| compound | symmetry | method | E_f [eV/atom] |
|---|---|---|---|
| VTa2Se4 | C2/m | PBEsol | -0.77 |